compound; space group; case; theory; remark; avg. NN distance r_NN [Å]; film thickness (nucleus to nucleus) [Å]; minimum nearest-neighbour distance [Å]
CSi3; #156; (11-20) surface, t_film = 6.7 Å; DFT-PBEsol; -; 1.977; 6.497; 1.820
WC-type MoN; P-6m2; (11-20) surface, 8.6 Å film; DFT-PBE; -; 2.122; 7.058; 2.081
CoFe2Mn; #65; (010) surface, t_film = 3.9 Å; DFT-PBEsol; doubtful; 2.314; 2.092; 2.140
rock salt magnesium oxide; -; (110) surface, t_film = 6.0 Å; DFT-PBE; -; 2.009; 4.416; 2.002
platinum diantimonide; #164; (10-10) surface, t_film = 10.4 Å; DFT-PBE; -; 2.652; 8.752; 2.636
HfCu2P2; #164; (0001) surface, t_film = 6.1 Å; DFT-PBEsol; -; 2.288; 3.734; 2.190
cubic strontium fluoride; -; (111) surface, t_film = 13.3 Å; DFT-PBEsol; -; 2.483; 11.61; 2.477
MnP-type nickel germanide; -; (100) surface, t_film = 8.0 Å; DFT-PBEsol; -; 2.347; 7.196; 2.308